{"formula": "Li2Al2VO5", "sg": "R3m", "xc": "r2SCAN+U", "mass density [g cm⁻³]": 3.88, "E_hull (compound itself excluded from the hull) [meV/atom]": 91}
{"formula": "SrCrSnAs2", "sg": "Pbcm", "xc": "r2SCAN", "mass density [g cm⁻³]": 5.69, "E_hull (compound itself excluded from the hull) [meV/atom]": 179, "cohesive energy [eV per atom]": 3.37, "DOS at the Fermi level [per eV per atom]": 0.39}
{"formula": "Ti2ZnGeS6", "sg": "I41/amd, no. 141", "xc": "r2SCAN+rVV10", "mass density [g cm⁻³]": 3.62, "E_hull (compound itself excluded from the hull) [meV/atom]": 43, "cohesive energy [eV per atom]": 4.53, "DOS at the Fermi level [per eV per atom]": 0.05}
{"formula": "Ga3Te2", "sg": "R-3m, no. 166", "xc": "r2SCAN+rVV10", "mass density [g cm⁻³]": 5.41, "E_hull (compound itself excluded from the hull) [meV/atom]": 25, "cohesive energy [eV per atom]": 3.13, "DOS at the Fermi level [per eV per atom]": 0.06}
{"formula": "BeAu5VSb3", "sg": "Pmma, no. 51", "xc": "r2SCAN+rVV10", "mass density [g cm⁻³]": 11.50, "E_hull (compound itself excluded from the hull) [meV/atom]": 138, "cohesive energy [eV per atom]": 3.60, "DOS at the Fermi level [per eV per atom]": 0.47}
{"formula": "V3Cu4O8", "sg": "R3, no. 146", "xc": "r2SCAN+U", "mass density [g cm⁻³]": 5.22, "E_hull (compound itself excluded from the hull) [meV/atom]": 58}
{"formula": "ZnNi2MoP3", "sg": "P21/m, no. 11", "xc": "r2SCAN+rVV10", "mass density [g cm⁻³]": 6.50, "E_hull (compound itself excluded from the hull) [meV/atom]": 75, "cohesive energy [eV per atom]": 4.47, "DOS at the Fermi level [per eV per atom]": 0.33}
{"formula": "fluorite-type PbO2", "xc": "r2SCAN+rVV10", "mass density [g cm⁻³]": 10.67, "E_hull (compound itself excluded from the hull) [meV/atom]": 103, "cohesive energy [eV per atom]": 3.86, "DOS at the Fermi level [per eV per atom]": 0.12, "measured": "PbO2 (P42/mnm): density = 9.37 g/cm³ (298 K), cohesive energy = 3.34 eV per atom (heats of formation)"}
{"formula": "Mo3HfO6", "sg": "C2/m, no. 12", "xc": "r2SCAN", "mass density [g cm⁻³]": 7.31, "E_hull (compound itself excluded from the hull) [meV/atom]": 116, "cohesive energy [eV per atom]": 6.32, "DOS at the Fermi level [per eV per atom]": 0.11}
{"formula": "CrGa2O5", "sg": "P2/m, no. 10", "xc": "r2SCAN+U", "mass density [g cm⁻³]": 5.46, "E_hull (compound itself excluded from the hull) [meV/atom]": 37, "DOS at the Fermi level [per eV per atom]": 0.05}
{"formula": "Pt3CaP2F2", "sg": "C2/m, no. 12", "xc": "r2SCAN", "mass density [g cm⁻³]": 8.69, "E_hull (compound itself excluded from the hull) [meV/atom]": 211, "cohesive energy [eV per atom]": 5.18, "DOS at the Fermi level [per eV per atom]": 0.17}
{"formula": "ThZr3Pt4", "sg": "Pmc21", "xc": "r2SCAN", "mass density [g cm⁻³]": 13.02, "E_hull (compound itself excluded from the hull) [meV/atom]": 33, "cohesive energy [eV per atom]": 6.92, "DOS at the Fermi level [per eV per atom]": 0.46}
{"formula": "MgSr3Si8", "sg": "P-3m1, no. 164", "xc": "r2SCAN", "mass density [g cm⁻³]": 2.94, "E_hull (compound itself excluded from the hull) [meV/atom]": 91, "cohesive energy [eV per atom]": 3.96}
{"formula": "PmP2O6Br", "sg": "P21, no. 4", "xc": "r2SCAN+rVV10", "mass density [g cm⁻³]": 3.90, "E_hull (compound itself excluded from the hull) [meV/atom]": 34}
{"formula": "SiO2", "sg": "I41/amd, no. 141", "xc": "r2SCAN", "mass density [g cm⁻³]": 3.90, "E_hull (compound itself excluded from the hull) [meV/atom]": 213, "cohesive energy [eV per atom]": 6.26, "measured": "SiO2 (hexagonal): density = 2650 kg/m³ (298 K); SiO2 (α-quartz, P3221): cohesive energy = 1859 kJ/mol, or 6.4226 eV per atom (298 K, enthalpy of atomisation from thermochemical data)"}
{"formula": "La2Sn2O5", "sg": "P-4m2", "xc": "r2SCAN+rVV10", "mass density [g cm⁻³]": 6.08, "E_hull (compound itself excluded from the hull) [meV/atom]": 215, "cohesive energy [eV per atom]": 5.88}